Calculated properties

dissociation of adsorbed MoO2Cl2 into adsorbed MoO2Cl and Cl on O-precovered Mo(321) (10.8 O atoms per nm²), slab cell with a surface area of 1.11 nm² by harmonic transition-state theory on optB88-vdW//rev-vdW-DF2 (remark: the same calculation in rev-vdW-DF2 missed its lab check on clean surfaces' barriers; the layer rearranges into a higher form than its reference, and a lower one may exist; may be too fast, as any rise to the separated fragments isn't counted; further bonds break past the saddle) => log10 of the unblocked reaction probability per gas-surface encounter at 300 °C (no blocking by the layer) 0.0
β-Si3N4(0001) with 6.0 NH2 and 6.0 NH per nm², reaction Hf-N-H* + SiH2I2 → Hf-N-SiH2I* + HI (next cycle's ligand exchange; following N-H* + HfCl4 → N-HfCl3* + HCl and then N-HfCl3* + NH3 → N-HfCl2(NH2)* + HCl and then N-HfCl2(NH2)* + NH3 → N-HfCl(NH2)2* + HCl and then N-HfCl(NH2)2* + NH3 → N-Hf(NH2)3* + HCl; the grafted Hf is bonded to one N and two NH2 of the surface), 1.50 nm² cell by r2SCAN+rVV10 => ΔZPE‡ (transition state minus adsorbed state) -0.02 eV, zero-point correction to ETS, with the separated reactants as the zero of energy 0.02 eV, zero-point energy correction to the adsorption energy before reaction 0.03 eV, zero-point vibrational energy (ZPVE) correction to the reaction energy between separated reactants and separated products -0.12 eV
gaseous ScCp2Cl, N2 bath gas at 100 Pa, reactant at 10 Pa by ωB97M(2)//PBE0-D3(BJ) (remark: not checked against measurements) => log₁₀ of the equilibrium monomer fraction on a formula-unit basis at 100 °C -4.2, log₁₀ of the equilibrium monomer fraction on a formula-unit basis at 200 °C -1.6, log₁₀ of the equilibrium monomer fraction on a formula-unit basis at 300 °C -0.1, log₁₀ of the equilibrium monomer fraction on a formula-unit basis at 400 °C 0.0
amorphous mixed oxide of indium, gallium and zinc in the atomic proportions 1:1:4, Zn atom (bonded to 4 O; 3.56 Å from the defect) at an O vacancy holding one H (charge -1; as H on metal; the missing O was bonded to 1 In, 1 Ga and 1 Zn; nearest metals Ga at 2.0 Å, In at 2.1 Å, Zn at 2.4 Å, In at 3.2 Å and Zn at 3.5 Å) by LAK on r2SCAN geometries (remark: such values missed their lab check; a learned potential made the glass; it may ionize in a larger cell; metals trap two of the electrons, and in HSE06 such forms are almost never as stable as charge +1) => ⁶⁷Zn C_Q 29.2 MHz
freestanding (010)-oriented antipolar Pbca ZrO2 thin film with a thickness of 6 cation layers, indexed with a = 10.1 Å, b = 5.3 Å, c = 5.1 Å, coverage of 5 H2O per 51 Å² on each surface by r2SCAN+rVV10 (remark: not checked against measurements; some molecules are loosely bound and turn easily; sensitive to the arrangement of H) => magnitude of the vacuum-level offset between the two faces 0.01 eV, shift in bulk-based ionization potential from the bare-slab value (averaged over both surfaces) -2.30 eV
free-standing 1T-PtSe2 monolayer with one Pt atom replaced by vanadium by r2SCAN+rVV10 (remark: such values missed their lab check) => ε(+/0) − Ev -0.06 eV, donor ionization energy (+/0) 1.64 eV, CTL (+1/0) w.r.t. vacuum -6.01 eV, acceptor ionization energy (0/-) 1.14 eV, Ec − ε(0/-) 0.43 eV, CTL (0/-1) w.r.t. vacuum -4.81 eV
rutile TiO2 with 1 Si for Ti in 8 formula units, (101) film clamped to the lattice of SnO2, space group P1, the ideal rutile cell's axes, single domain at 0 K and fixed strain by LDA (remark: the same calculation in r2SCAN+rVV10 missed its lab check; the cell is polar, so this may be a frozen ferroelectric's response; undoped rutile TiO2 comes out much too soft) => average static dielectric constant 79.2, static dielectric constant εs normal to the film plane 55.8, static κ along the a axis 76.7, static relative permittivity along the b axis 72.1, static permittivity εc 88.8
surface step Al(Me-amd)(CH3)2* → Al(CH3)2* + Me-amd* on the Al/Co-terminated CoAl(110) surface, Me-amd: N,N'-dimethylacetamidinate by RPBE//rev-vdW-DF2 (remark: the barrier may be far too high, as the path may not begin at the reactant's lowest pose) => TS energy vs. gas-phase reactant 0.57 eV